Simulation summary

Crystal, Case, Theory, Remark, Result
clean (0001) facet of Ru, "reaction MoCl5 → MoCl4* + Cl* at a full inhibitor layer of (dimethylamino)trimethylsilane (bound by SiMe3(NMe2) → SiC5H14N* + ½ H2; 1.9 per nm²), less one molecule per cell,, surface cell area 1.57 nm², p = 10 Pa", transition-state theory on rev-vdW-DF2//r²SCAN+rVV10, not checked against measurements; its electronic state is in doubt; with estimated vibrations, "Arrhenius activation energy of the reaction from the adsorbed state (400 °C) 0.58 eV; log10 of the rate constant of the reaction from the adsorbed state in s⁻¹ (400 °C) 8.8; log10 of the forward rate per site in s⁻¹, ignoring the reverse reaction (400 °C) 4.1"
bare Mo(110), "reaction MoO2Cl2 → MoO2Cl* + Cl* at a full inhibitor layer of 3-hexyne (bound by hexyne → C6H9* + ½ H2; 3.3 per nm²), less one molecule per cell,, 1.54 nm² cell, gas at 10 Pa", transition-state theory on optB88-vdW//r²SCAN+rVV10, not checked against measurements; an unconfirmed saddle; with estimated vibrations, "Arrhenius activation energy of the reaction from the adsorbed state (400 °C) 0.55 eV; log10 of the rate constant of the reaction from the adsorbed state in s⁻¹ (400 °C) 9.1; log10 of the forward rate per site in s⁻¹, ignoring the reverse reaction (400 °C) 4.2"
clean (111) facet of Cu, "reaction Hf(OtBu)4 → Hf(OtBu)3* + OtBu* (Hf(OtBu)4 = tetrakis(tert-butoxo)hafnium) at a full inhibitor layer of acetylacetone (enol) (bound by Hacac → C5H7O2* + ½ H2; 2.7 per nm²), less one molecule per cell,, surface cell area 1.48 nm², p = 10 Pa", transition-state theory on r²SCAN+rVV10, "not checked against measurements; an unconfirmed saddle; the inhibitors move aside, over an unknown barrier; with estimated vibrations", Arrhenius activation energy of the reaction from the adsorbed state (250 °C) 0.72 eV; log10 of the prefactor of the reaction from the adsorbed state in s⁻¹ (250 °C) 12.7; log10 of the rate constant of the reaction from the adsorbed state in s⁻¹ (250 °C) 5.7; log10 of the reaction probability per collision (250 °C) -6.0
amorphous Al2O3 with 7.2 OH/nm², "reaction [C6H5S]* + MoO2Cl2 → Cl* + [C6H5S]MoO2Cl at a full inhibitor layer of benzenethiol (bound by PhSH + OH* → C6H5S* + H2O; 2.7 per nm²), less one molecule per cell,, surface cell area 1.11 nm², p = 10 Pa", transition-state theory on rev-vdW-DF2//r²SCAN+rVV10, "not checked against measurements; from a constrained structure, not a true saddle; one patch of a glass that a learned potential made; the slab has a lower form; the true top may be higher; with estimated vibrations", Arrhenius activation energy of the reaction from the adsorbed state (400 °C) 0.68 eV; log10 of the rate constant of the reaction from the adsorbed state in s⁻¹ (400 °C) 8.2; log10 of the reverse rate constant in s⁻¹ (400 °C) 10.0; log10 of the reaction probability per collision (400 °C) -1.4
pristine TiN(100), "reaction RuO4 → RuO3* + O* at a full inhibitor layer of butanal (bound by butanal → C4H7O* + ½ H2; 5.6 per nm²), surface cell area 1.78 nm², p = 10 Pa", transition-state theory on optB88-vdW//r²SCAN+rVV10, "not checked against measurements; a higher saddle may lie on the way; each molecule is taken to wait as the bound ion; from a constrained structure, not a true saddle; its electronic state is in doubt; the adsorbed precursor is ionized, so this holds only at about one per cell; the inhibitors move aside, over an unknown barrier; the top may be a constrained point on the way into the layer; with estimated vibrations", Arrhenius activation energy of the reaction from the adsorbed state (250 °C) 0.92 eV; log10 of the rate constant of the reaction from the adsorbed state in s⁻¹ (250 °C) 3.2
β-phase Si3N4(0001) covered by 6.0 OH and 6.0 NH per nm², "reaction O-H* + Hf(MeCp)2Me(OMe) → O-Hf(MeCp)2(OMe)* + CH4 (Hf(MeCp)2Me(OMe) = methoxo(methyl)bis(methylcyclopentadienyl)hafnium), surface cell area 1.50 nm², p = 10 Pa", transition-state theory on rev-vdW-DF2//r²SCAN+rVV10, this method missed its lab check on sticking probabilities; a lower path may exist; the slab has a lower form; with estimated vibrations, Arrhenius activation energy of the reaction from the adsorbed state (250 °C) 0.74 eV; log10 of the rate constant of the reaction from the adsorbed state in s⁻¹ (250 °C) 7.0; log10 of the reverse rate constant in s⁻¹ (250 °C) -7.9; log10 of the reaction probability per collision (250 °C) -4.2
amorphous Ta2O5 with 4.7 OH/nm², "reaction O-H* + Ru(tmm)(CO)3 → O-Ru(CO)3(tmm·H)* (Ru(tmm)(CO)3 = tricarbonyl(trimethylenemethane)ruthenium) at a full inhibitor layer of trimethoxy(propyl)silane (bound by Si(nPr)(OMe)3 + H* → SiC5H13O2* + CH4O; 1.6 per nm²), less one molecule per cell,, surface cell area 1.27 nm², p = 10 Pa", transition-state theory on ωB97M-V//r²SCAN+rVV10, not checked against measurements; one patch of a glass that a learned potential made; the slab has a lower form; with estimated vibrations, "Arrhenius activation energy of the reaction from the adsorbed state (250 °C) 1.37 eV; log10 of the rate constant of the reaction from the adsorbed state in s⁻¹ (250 °C) -0.3; log10 of the reverse rate constant in s⁻¹ (250 °C) -2.0; log10 of the forward rate per site in s⁻¹, ignoring the reverse reaction (250 °C) -7.4"
clean (110) facet of W, "reaction Zr(NMe2)4 → C8H23N4Zr* + H* (by C-H scission; Zr(NMe2)4 = tetrakis(dimethylamido)zirconium) at a full inhibitor layer of bis(dimethylamino)dimethylsilane (bound by SiMe2(NMe2)2 → SiC4H12N* + C2H6N*; 1.3 per nm²), surface cell area 1.48 nm², p = 10 Pa", transition-state theory on r²SCAN+rVV10, not checked against measurements; with estimated vibrations, Arrhenius activation energy of the reaction from the adsorbed state (250 °C) 1.30 eV; log10 of the prefactor of the reaction from the adsorbed state in s⁻¹ (250 °C) 8.0; log10 of the rate constant of the reaction from the adsorbed state in s⁻¹ (250 °C) -4.6; log10 of the reaction probability per collision (250 °C) -17.0
amorphous HfO2 with 6.7 OH/nm², "reaction O-H* + Hf(NMe2)4 → O-Hf(NMe2)3* + HNMe2 (Hf(NMe2)4 = tetrakis(dimethylamido)hafnium) at a full inhibitor layer of 3-hexyne (bound by hexyne + H* → C6H11*; 2.5 per nm²), less one molecule per cell,, surface cell area 1.19 nm², p = 10 Pa", transition-state theory on optB88-vdW//r²SCAN+rVV10, not checked against measurements; one patch of a glass that a learned potential made; with estimated vibrations, Arrhenius activation energy of the reaction from the adsorbed state (250 °C) 0.26 eV; log10 of the rate constant of the reaction from the adsorbed state in s⁻¹ (250 °C) 5.6; log10 of the reverse rate constant in s⁻¹ (250 °C) 5.4; log10 of the reaction probability per collision (250 °C) -1.9
amorphous SiO2 with 4.1 OH/nm², "reaction [C5H13O2Si]* + Mo(cht)(CO)3 → [C5H13O2Si]Mo(cht)(CO)2* + CO (Mo(cht)(CO)3 = tricarbonyl(cycloheptatriene)molybdenum) at a full inhibitor layer of trimethoxy(propyl)silane (bound by Si(nPr)(OMe)3 + H* → SiC5H13O2* + CH4O; 2.8 per nm²), surface cell area 1.45 nm², p = 10 Pa", transition-state theory on HSE06-D3(BJ)//r²SCAN+rVV10, not checked against measurements; an unconfirmed saddle; one patch of a glass that a learned potential made; the slab has a lower form; with estimated vibrations, Arrhenius activation energy of the reaction from the adsorbed state (250 °C) 1.90 eV; log10 of the rate constant of the reaction from the adsorbed state in s⁻¹ (250 °C) -5.7; log10 of the reverse rate constant in s⁻¹ (250 °C) 11.0; log10 of the reaction probability per collision (250 °C) -18.7
amorphous TiO2 with 4.1 OH/nm², "reaction Ru(PhEt)(Et-chd) → Ru(PhEt)* + Et-chd (Ru(PhEt)(Et-chd) = (1-ethyl-1,4-cyclohexadiene)(ethylbenzene)ruthenium), surface cell area 1.46 nm², p = 10 Pa", transition-state theory on optB88-vdW//r²SCAN+rVV10, "r2SCAN+rVV10 missed its lab check on sticking probabilities; a higher saddle may lie on the way; a lower path may exist; an upper limit; crowded by its periodic images; its electronic state is in doubt; may be too low, as electrons probably enter the slab's coarsely sampled conduction band; one patch of a glass that a learned potential made", Arrhenius activation energy of the reaction from the adsorbed state (250 °C) 1.17 eV; log10 of the rate constant of the reaction from the adsorbed state in s⁻¹ (250 °C) 1.5
OH-terminated a-MoO3 (4.1 OH/nm²) as a model for molybdenum native oxide, "reaction O-H* + HfCl4 → O-HfCl3* + HCl at a full inhibitor layer of aniline (bound by aniline + OH* → C6H6N* + H2O; 2.7 per nm²), less one molecule per cell,, surface cell area 1.46 nm², p = 10 Pa", transition-state theory on optB88-vdW//r²SCAN+rVV10, "not checked against measurements; from a constrained structure, not a true saddle; one patch of a glass that a learned potential made; with estimated vibrations", Arrhenius activation energy of the reaction from the adsorbed state (250 °C) 0.51 eV; log10 of the rate constant of the reaction from the adsorbed state in s⁻¹ (250 °C) 8.2; log10 of the reaction probability per collision (250 °C) 0.0